First-principles data

With mBEEF, we obtain for a bismuth-for-tellurium substitution (Bi_Te) (site 1 of 3) in monoclinic magnesium cadmium telluride (Mg₂CdTe₃) (space group Cc) (substitution level 1/18) (remark: doubtful: it includes the strain energy of another functional's geometry) a substitution energy of 2.63 eV. With HSE06, we obtain for a (101̄1)-oriented film of intermetallic Pd₇Ag₂ (slab thickness ca. 11 Å, Miller indices {311} in the underlying cubic lattice, Li substitution at the outermost Ag positions) a DOS near E_F (about ±0.2 eV) of 0.729 states/eV per atom. Calculations on a neutral Ba interstitial in Ba4SbS2 (space group P21/m) (28-atom cell, from the pure elements) with LDA (remark: doubtful: it includes the strain energy of another functional's geometry) yield an E_f of 1.48 eV. Calculations on the (112̄0) surface plane of rhombohedral yttrium carbide (Y₃C) (space group R3̄m) (8.9 Å slab) with r²SCAN+SOC yield a surface energy per unit area of 1.24 J m-2. Calculations on a selenium-for-oxygen substitution (Se_O) in orthorhombic MgHOF (space group Pnma) (substitution level 1/8) with LDA (remark: doubtful: it includes the strain energy of another functional's geometry) yield a substitution energy of 5.65 eV. Calculations on trigonal KNaPH (space group P3m1) with LDA yield a harmonic average of the effective mass of holes over crystal directions of 0.981 m₀. Calculations on neutral tellurium on the yttrium site (Te_Y) (site 2 of 2) in monoclinic Y₆ZnTe₃S₂ (space group C2/m) (36-site supercell) with r²SCAN+rVV10+SOC yield a DOS near E_F (about ±0.4 eV) of 0.368 states/eV per atom. With LAK, we obtain for D019 MoIr₃ a DOS near E_F (about ±0.4 eV) of 0.610 states/eV per atom. With PBEsol, we obtain for a neutral missing silicon atom (V_Si) (11-fold site) in rhombohedral tantalum ruthenium silicide (Ta₂Ru₃Si₂) (space group R3m) (28-site supercell) a theoretical HOMO-LUMO energy gap ΔE_HL of 0.000 eV. With LDA, we obtain for the neutral carbon self-interstitial (Cᵢ) in tetragonal lanthanum cobalt carbide (LaCoC) (space group P4₂/mmc) (24-site supercell) a DOS near E_F (about ±0.4 eV) of 0.645 states/eV per atom. Calculations on a fluorine-for-oxygen substitution (F_O) (next to 1 Cr) in orthorhombic CrIn₂SbO₈ (space group Cmmm) (substitution level 1/16) with HSE12 (remark: doubtful) yield a theoretical width of the largest electronic gap close to E_F of 1.992 eV. Calculations on a tin-for-bismuth substitution (Sn_Bi) in a sheet of SiBiTe₃ (substitution level 1/6) with r2SCAN yield a workfunction of 4.99 eV.